| crystal | space group | case | method | remark | result |
|---|---|---|---|---|---|
| InGaZnO4 | - | recoiling O atom, layered, Ga/Zn-ordered structure, axes b < a < c, bonded to 1 Ga and 3 In, 182-atom cell at 0 K, kicked about 3° off [001], 56° from pointing at a bonded neighbour, on a line that passes 1.7 Å from the O atom 4.5 Å ahead | r2SCAN molecular dynamics | may be off, as a trajectory didn't conserve energy well | greatest distance of the primary recoil atom from its original site for an initial kinetic energy of 15.7 eV 5.57 angstrom |
| GaP | F-43m | recoiling P atom, coordination 4 Ga, 144-atom box, 0 K, recoil angle ≈3° to [110] and 33° to a PKA-to-neighbor bond vector, impact parameter b = 0.2 Å for P 3.9 Å ahead | r2SCAN molecular dynamics | - | greatest distance of the primary recoil atom from its original site for an initial kinetic energy of 17.2 eV 4.73 angstrom; greatest distance of the primary recoil atom from its original site for an initial kinetic energy of 18.8 eV 5.56 angstrom; greatest distance of the primary recoil atom from its original site for an initial kinetic energy of 20.6 eV 7.89 angstrom |
| GaN | P6_3mc | recoiling N atom, wurtzite, coordinated by 4 Ga, 192-atom supercell at 0 K, recoil away from a neighbor about 3° off their bond axis, 68° from the direction to a bonded neighbor, 107° from the c axis, impact parameter 1.4 Å with the N atom 4.3 Å ahead | r2SCAN molecular dynamics | - | greatest distance of the primary recoil atom from its original site for an initial kinetic energy of 11.9 eV 2.20 angstrom; greatest distance of the primary recoil atom from its original site for an initial kinetic energy of 14.3 eV 3.13 angstrom; greatest distance of the primary recoil atom from its original site for an initial kinetic energy of 15.7 eV 4.03 angstrom; greatest distance of the primary recoil atom from its original site for an initial kinetic energy of 17.2 eV 4.76 angstrom |